First-principles data

Y diffusion along the (10-11)[1-210] symmetric tilt grain boundary in hcp Ru by RPBE (remark: the same calculation in r2SCAN missed its lab check) => activation enthalpy of diffusion in the [1-210] direction, including any defect formation enthalpy 3.26 eV, activation enthalpy of diffusion in the [10-1-2] direction, including any defect formation enthalpy 3.93 eV, minimum activation energy over directions, referenced to bulk diffusion -0.76 eV, activation energy in the easiest direction minus the bulk value, plus the segregation energy -1.49 eV
grain-boundary diffusion of F in the Σ9 (114)[1-10] symmetric tilt boundary of bcc Mo by RPBE (remark: the same calculation in r2SCAN missed its lab check) => activation enthalpy of diffusion in the [1-10] direction, including any defect formation enthalpy 0.76 eV, activation enthalpy of diffusion in the [22-1] direction, including any defect formation enthalpy 2.85 eV, minimum activation energy over directions, referenced to bulk diffusion 0.05 eV, activation energy in the easiest direction minus the bulk value, plus the segregation energy -2.47 eV
Cu diffusion along the Σ11 (113)[1-10] symmetric tilt grain boundary in fcc Ir by r2SCAN (remark: this method missed its lab check) => activation enthalpy of diffusion in the [1-10] direction, including any defect formation enthalpy 2.72 eV, activation enthalpy of diffusion in the [33-2] direction, including any defect formation enthalpy 3.80 eV, minimum activation energy over directions, referenced to bulk diffusion -1.30 eV, activation energy in the easiest direction minus the bulk value, plus the segregation energy -1.53 eV
Ti diffusion along the coincidence-site-lattice interface between Ir(111) and O-terminated α-quartz SiO2(0001), matched at 13:4 surface cells, rotated by 13.9°, SiO2 strained by -0.4% and -0.4% by RPBE (remark: the same calculation in r2SCAN missed its lab check; an idealized interface) => activation enthalpy of diffusion in the [-101] direction, including any defect formation enthalpy 1.87 eV, activation enthalpy of diffusion in the [1-21] direction, including any defect formation enthalpy 1.87 eV, minimum activation energy over directions, referenced to bulk diffusion -2.29 eV, activation energy in the easiest direction minus the bulk value, plus the segregation energy -4.65 eV
Al diffusion along the Σ13 (510)[001] symmetric tilt grain boundary in fcc Cu by RPBE (remark: the same calculation in r2SCAN missed its lab check) => activation enthalpy of diffusion in the [001] direction, including any defect formation enthalpy 0.54 eV, activation enthalpy of diffusion in the [1-50] direction, including any defect formation enthalpy 1.52 eV
intergranular diffusion of Hf along the Σ5 (310)[001] symmetrical tilt boundary in fcc Rh by PBEsol (remark: the same calculation in r2SCAN missed its lab check; may depend on the cell's width) => activation enthalpy of diffusion in the [1-30] direction, including any defect formation enthalpy 2.67 eV, minimum activation energy over directions, referenced to bulk diffusion -1.39 eV, activation energy in the easiest direction minus the bulk value, plus the segregation energy -2.22 eV